{"formula": "reaction Al(N(CH3)2)* + H* → Al* + HN(CH3)2* on Al-terminated D023-ZrAl3(110)", "xc": "optB88-vdW//rev-vdW-DF2", "remark": "this method puts whole depositions too far uphill", "energy change of the surface reaction, each species adsorbed on its own [eV]": 0.13}
{"formula": "clean rhodium (111) surface", "case": "ordered monolayer of the carboxylic acid C12H25NO2 (R-COOH → RCOO* + ½ H2, R = 11-aminoundecyl), 4.02 molecules per nm², 1 per cell", "xc": "rev-vdW-DF2", "remark": "not checked against measurements", "ΔE_rxn per molecule (vs uncoated surface + gas, negative if favourable) [eV]": -1.81, "area-normalized reaction energy with respect to the uncoated substrate and the vapor (negative values favorable) [eV/nm²]": -7.3, "work function Φ of the uncoated substrate [eV]": 5.47}
{"formula": "Si vacancy with added H near the interface of SiO2 on 4H-SiC(11-20)", "case": "2.3 Å into the 4H-SiC from interface 1", "xc": "DFT-HSE06", "remark": "one site in one model; the passivant doesn't stay bonded at the defect; the defect moves or rebonds away from this site; its rebonding leaves an atom further out short of a bond; its depth differs with its charge; this method missed its lab check", "C-13 Fermi-contact coupling constant of the atom with the highest spin density, charge state 0 [MHz]": 117.4}
{"formula": "SiH₄ adsorbed on the Mo(321) surface precovered with 7.2 × 10^14 Br atoms/cm²", "case": "1.11 nm² cell", "xc": "rev-vdW-DF2", "remark": "an adsorbed state may be short-lived; it may split as it lands", "q_Bader(ads) [e]": 0.01, "work function change upon adsorption, ΔΦ [eV]": -0.15, "highest adsorbate normal-mode frequency (harmonic approximation) [1/cm]": 2206}
{"formula": "product adduct in the gas-phase ligand-exchange reaction of HfF₄ with Ga(CH₃)₃ to give Hf(CH₃)F₃ and Ga(CH₃)₂F", "case": "singlet", "xc": "ωB97X-D3(BJ)", "Hf-F internuclear distance for the bond broken in going from reactants to products [angstrom]": 2.11, "Hf-F MBO (bond broken on reaction)": 0.50, "Ga-C internuclear distance for the bond broken in going from reactants to products [angstrom]": 4.26, "Ga-C MBO (bond broken on reaction)": 0.00, "Hf-C bond distance (bond that forms during the reaction) [angstrom]": 2.20, "MBO of the Hf–C bond that forms in the reaction": 1.07}
{"formula": "W(CO)₄(pyridine) → W(CO)₄ + pyridine, isolated molecules", "case": "py: pyridine", "xc": "ωB97M-V//ωB97X-D3(BJ)", "remark": "not checked against measurements", "dissociation energy at 0 K [eV]": 1.72}
{"formula": "pristine InP(110)", "case": "N atom (bonded to 2 C and Si, and to In of the surface) of intact adsorbed SiMe3(NMe2), coverage 0.68 per nm²", "xc": "PBEsol ΔSCF on r2SCAN+rVV10 geometries", "remark": "not checked against measurements", "N 1s binding energy shift vs. N bound to 2 C and Si in gas-phase DMATMS [eV]": 0.38}
{"formula": "amorphous HfO₂ film on amorphous InGaZn₄O₇", "case": "Zn atom (bonded to 4 O at 1.91 to 2.07 Å; 2.3 Å from the defect's centre; 1.5 Å into the amorphous HfO2 from the interface) at an O vacancy (charge +2; 3.1 Å into the amorphous HfO2 from the interface) in a stack", "xc": "PBEsol ΔSCF on HSE06 geometries", "remark": "atoms' shifts narrowly missed their lab check; one small model of the interface; includes a wider rearrangement of the stack", "Zn 2p CLS vs. the same atom with the defect absent [eV]": 0.42, "initial-state contribution to the Zn 2p core-level shift relative to the same atom without the defect [eV]": 0.56, "final-state contribution to the Zn 2p core-level shift relative to the same atom without the defect [eV]": -0.14}
{"formula": "a-Ga₂O₃", "case": "O atom (bonded to 3 Ga; to 4 Ga without the defect; 3.93 Å from the defect) at interstitial H (charge -1; as a hydroxyl; nearest metals Ga at 2.4 Å, Ga at 2.5 Å, Ga at 2.7 Å, Ga at 3.3 Å and Ga at 3.3 Å)", "xc": "DFT-r2SCAN", "remark": "not checked against measurements; a learned potential made the glass; metals trap two of the electrons; includes a lasting rearrangement of the glass; without the cell's charged background, about 0.2 eV higher per unit of positive charge; with the core hole its sign may differ", "O 1s binding energy shift without final-state effects, relative to the O average in the defect-free film [eV]": -0.01, "initial-state ΔBE(O 1s) vs. the same atom without the defect [eV]": 0.58}
{"formula": "orthorhombic Si₂Ti", "sg": "Cmcm, orthorhombic", "case": "Os impurity, rich limits set by the pure elements or spontaneous vacancies, ignoring other compounds", "xc": "optB86b-vdW on r2SCAN geometries", "remark": "the same calculation in r2SCAN missed its lab check; this route is in doubt", "Q (V_Ti mechanism, equilibrium, Ti-rich, from the most stable site) [eV]": 9.78, "Si-rich equilibrium activation enthalpy of diffusion via V_Ti, with its most stable site as the zero of energy [eV]": 5.54}
{"formula": "cubic HfN", "sg": "Fm-3m, cubic", "case": "Bi at the N position", "xc": "PBEsol on r2SCAN geometries", "remark": "not checked against measurements", "defect formation energy of dissolved Bi, chemical potentials set by bulk Bi and N₂ [eV]": 12.26}
{"formula": "GaN(10-10) with 1 ML of NH₂ on Ga and 1 ML of H on N (1 ML = one per top-layer atom of that element)", "case": "surface N atom (bonded to 3 Ga, and to Ga of the adsorbate; 1.7 Å below the adsorbate-free surface's top heavy atom) beside the adsorbed product of the step N-H* + GaMe3 → N-GaMe2* + CH4, coverage 1.01 per nm²", "xc": "r2SCAN+rVV10", "remark": "the product may have lower forms", "min. N-Ga bond distance [angstrom]": 1.94, "longest N–Ga bond length [angstrom]": 1.96, "nitrogen–gallium bond distance to the adsorbate [angstrom]": 2.00}
{"formula": "gaseous RhH(Me-amd)F(CO)", "case": "Me-amd: N,N'-dimethylacetamidinate", "xc": "ωB97X-D3(BJ)", "magnitude of the dipole moment [D]": 6.06}
{"formula": "bare bixbyite In2O3(111)", "case": "etch step *OH + *OH → *O + H2O(g) (H2O forming from OH and a neighbouring OH; once the site has reacted with 2 HF), 1.78 nm² cell", "xc": "RPBE//r2SCAN+rVV10", "remark": "not checked against measurements; the initial surface may have a lower form", "Ea [eV]": 1.38}
{"formula": "gaseous Co(NH2)(cod)", "case": "name: amido(1,5-cyclooctadiene)cobalt", "xc": "ωB97M-V without VV10//ωB97X-D3(BJ)", "remark": "not checked against measurements", "static electronic polarizability (αxx + αyy + αzz)/3 [Å³]": 19.4}
{"formula": "orthorhombic AlCu₃", "sg": "Pmmn, orthorhombic", "case": "unsupported Ø 0.6 nm nanowire with [010] axial orientation, made, with the a axis shorter than b, 12 atoms per repeat, as Al3Cu9", "xc": "PBEsol on rescaled r2SCAN geometries", "remark": "not checked against measurements; partly reconstructed from the ideal cut", "energy ΔE above the bulk crystalline phase (T = 0 K) [eV per atom]": 0.921, "effective surface energy γ_eff at 0 K (excess energy per nominal area) [J/m2]": 1.84}
{"formula": "hexagonal BN", "case": "Mg at the B position, at the measured lattice, charge +1, spin 1, about C3v symmetry, nucleus: Mg with 4 N at 1.99 to 2.11 Å, part of the defect, 1.99 Å from the atom with the most spin", "xc": "PBEsol on HSE06 geometries", "remark": "the isotropic part lacks core polarization", "²⁵Mg isotropic hyperfine coupling constant [MHz]": 5.20, "b(²⁵Mg) = (A∥ − a)/2 [MHz]": 0.09}
{"formula": "O interstitial near the interfaces of a HfO₂/SiO₂/Si(001) gate stack", "case": "2.0 Å into the amorphous SiO2 from interface 2, the first interface of SiO2 with HfO2, bonded to 2 Hf + 1 Si at charge -2", "xc": "HISS", "remark": "one site in one model; shallow levels aren't counted; the defect moves or rebonds away from this site", "thermodynamically stable charge state across the entire band gap of Si [e]": -2}
{"formula": "reaction Hf(CH3O)(MeCp)2(CH3)* + H* → Hf(MeCp)2(CH3)* + CH3OH* on Si-terminated HfSi(210) (axes b < c < a)", "xc": "rev-vdW-DF2", "remark": "this method puts whole depositions too far uphill", "energy change of the surface reaction, each species adsorbed on its own [eV]": 0.52}
{"formula": "gas-phase silylation Ti(CH3)2Cp2 + SiH4 → Ti(SiH3)(CH3)2Cp + CpH", "xc": "transition-state theory with Eckart tunneling on ωB97M-V//ωB97X-D3(BJ)", "remark": "not checked against measurements; part of the path wasn't followed, so the barrier may be higher", "log10(k∞/cm³ molecule⁻¹ s⁻¹) at 100 °C": -45.9, "log10(k∞/cm³ molecule⁻¹ s⁻¹) at 200 °C": -39.4, "log10(k∞/cm³ molecule⁻¹ s⁻¹) at 300 °C": -35.0, "log10(k∞/cm³ molecule⁻¹ s⁻¹) at 400 °C": -32.0}
{"formula": "vapor-phase oxidative addition (OA) step Co(CO)₂(NO) + HBr → CoHBr(CO)₂(NO)", "xc": "transition-state theory with Eckart tunneling on ωB97M-V//ωB97X-D3(BJ)", "remark": "this method missed its lab check on rates; spin-contaminated; overstated, as the saddle lies below the reactants; may be far slower at low pressure", "log₁₀ reaction probability per collision (100 °C, high-pressure limit)": -3.3, "log₁₀ reaction probability per collision (200 °C, high-pressure limit)": -3.5, "log₁₀ reaction probability per collision (300 °C, high-pressure limit)": -3.6, "log₁₀ reaction probability per collision (400 °C, high-pressure limit)": -3.6}
{"formula": "4H-CSi", "sg": "P6₃mc, hexagonal", "case": "complex formed by N at the C position and Mg at the Si position, 4H polytype, charge +1, spin 1, on the hexagonal site of C and the quasi-cubic site of Si, about Cs symmetry", "xc": "r2SCAN on HSE06 geometries", "total spin population on the C atoms [electrons]": 1.84, "total spin population on the Mg atoms [electrons]": 0.09, "total spin population on the N atoms [electrons]": 0.01, "total spin population on the Si atoms [electrons]": 0.06}
{"formula": "the gas-phase protolysis SiH3N(CH3)2 + HBr → SiH2BrN(CH3)2 + H2", "xc": "transition-state theory with Eckart tunneling on PW6B95-D3(BJ)//ωB97X-D3(BJ)", "remark": "the same calculation in ωB97M-V missed its lab check on rates", "log10(k∞/cm³ molecule⁻¹ s⁻¹) at 100 °C": -27.1, "log10(k∞/cm³ molecule⁻¹ s⁻¹) at 200 °C": -24.2, "log10(k∞/cm³ molecule⁻¹ s⁻¹) at 300 °C": -22.3, "log10(k∞/cm³ molecule⁻¹ s⁻¹) at 400 °C": -20.9}
{"formula": "adsorbed AlFI₂ on Al-terminated NiAl(100)", "xc": "RPBE//rev-vdW-DF2", "remark": "the same calculation in rev-vdW-DF2 missed its lab check on binding energies", "free energy of adsorption with harmonic vibrational contributions at 200 °C and 10 Pa [eV]": -0.71, "free energy of adsorption with harmonic vibrational contributions at 300 °C and 10 Pa [eV]": -0.45, "free energy of adsorption with harmonic vibrational contributions at 400 °C and 10 Pa [eV]": -0.19}